## Sc3SiSe2 in Immm, S substituting for Se, 10% S
hybrid DFT (HSE06) results
electronic density of states near the Fermi level (within about 0.4 eV): 0.268 states/eV per atom

## W2MoCo3 in Pmm2, no. 25, neutral antisite molybdenum on the tungsten sublattice (next to 9 Co, 1 Mo and 2 W), periodic cell with 36 atoms
HSE12s results
remark: doubtful: the cells may be in different spin or electronic states, so their differences needn't come from the stated change
electronic density of states near the Fermi level (within about 0.4 eV): 0.583 states/eV per atom

## Sc4Ir7Ge6 in Im-3m, no. 229, lanthanum-for-scandium substitution, 1 of 8 replaced
DFT (PBEsol) results
electronic density of states near the Fermi level (within about 0.4 eV): 0.404 states/eV per atom

## LaYNi4Ga2 in P-6m2, no. 187, neutral native gallium interstitial, periodic cell with 32 atoms
hybrid DFT (HSE06) results
electronic density of states near the Fermi level (within about 0.4 eV): 0.486 states/eV per atom

## ScCu9Al2 in C2/m, no. 12
BEEF-vdW results
electronic density of states near the Fermi level (within about 0.4 eV): 0.466 states/eV per atom

## NiCu3Al2 in P3m1, no. 156, silicon-for-aluminum substitution (site 3 of 4), 25% Si doping
r2SCAN+rVV10 results
remark: doubtful: the cells may be in different spin or electronic states, so their differences needn't come from the stated change
electronic density of states near the Fermi level (within about 0.4 eV): 0.473 states/eV per atom
cell spin magnetic moment: 0.495 μB

## rhombohedral Sb in R-3m
DFT (r2SCAN) results
remark: doubtful
electronic density of states near the Fermi level (within about 0.4 eV): 0.130 states/eV per atom

## FeRh3Al2 in P4/mmm, no. 123, manganese-for-iron substitution, 1 of 4 replaced
DFT (PBEsol) results
electronic density of states near the Fermi level (within about 0.4 eV): 0.490 states/eV per atom
electron spin polarization in an energy window around EF: -42.93 %
cell spin magnetic moment: 17.15 μB
largest single-site spin moment (m_max): 3.741 μB

## Fe3Si in Fm-3m, no. 225, molybdenum-for-iron substitution (next to 8 Fe), 1 of 24 replaced
DFT (r2SCAN) results
electronic density of states near the Fermi level (within about 0.4 eV): 0.741 states/eV per atom
electron spin polarization in an energy window around EF: -30.90 %
cell spin magnetic moment: 47.01 μB
largest single-site spin moment (m_max): 2.681 μB

## Y2ScAu2 in P4/mbm, no. 127
hybrid DFT (HSE06) results
electronic density of states near the Fermi level (within about 0.4 eV): 0.971 states/eV per atom

## SrGaSi in I41md, no. 109, neutral vacancy on the gallium sublattice, periodic cell with 30 atoms
DFT (PBEsol) results
electronic density of states near the Fermi level (within about 0.4 eV): 0.435 states/eV per atom

## L12 TiPd3, lithium-for-palladium substitution, 1 of 24 replaced
DFT (PBEsol) results
electronic density of states near the Fermi level (within about 0.4 eV): 0.971 states/eV per atom